First-principles data

According to DFT-HSE06, Pd on the Al site (Pd<sub>Al</sub>) in 2H-aluminum nitride (charge +1, spin 1, about C3v symmetry, nucleus: Al with 4 N at 1.88 to 1.98 Å, 4.82 Å from the atom with the most spin) (remark: the isotropic part lacks core polarization) has a principal ²⁷Al hyperfine value (smallest in size) of -0.06 MHz, a principal ²⁷Al hyperfine value (middle in size) of -0.06 MHz and a principal ²⁷Al hyperfine value (largest in size) of 0.57 MHz.

At the DFT-HSE06 level, the Pt interstitial (Pt<sub>i</sub>) in alpha-alumina [R-3c] (charge +1, spin 1/2, about C1 symmetry, nucleus: Al with 6 O at 1.84 to 2.01 Å, 4.0 Å from the atom with the most spin) (remark: the isotropic part lacks core polarization) shows a principal ²⁷Al hyperfine value (smallest in size) of 11.0 MHz, a principal ²⁷Al hyperfine value (middle in size) of 11.2 MHz and a principal ²⁷Al hyperfine value (largest in size) of 15.3 MHz.